Calculated properties

CsAgCdTe2 (I-4m2, no. 119) was studied in DFT-HSE06, where its enthalpy of formation equals -0.73 eV atom⁻¹.